First-principles data

Formula  Space group  Functional  Calculated band gap [eV]
TiIrPtAl  I-4m2, #119  r²SCAN  0.00